Compound & Space group & System & Method & Result \\
\hline
Ba$_{2}$Pd & P4$_{2}$/mnm & - & PBEsol & total magnetic moment per atom 0.00 Bohr magnetons per atom \\
Ca2TiO4 & I4/mmm & (001) surface & r2SCAN & specific surface energy 1.08 J m-2 \\
GeS2F12 & Pnnm & element: S & BSE on r2SCAN & energy of the first S K-edge peak below the conduction band minimum (BSE) 6.8 eV; X-ray linear dichroism (XLD) at the sulfur K edge 1.39 Mb \\
ZnPt$_{3}$O$_{7}$ & Pmn2$_{1}$ & - & r2SCAN+U & computed min. direct gap 1.03 eV \\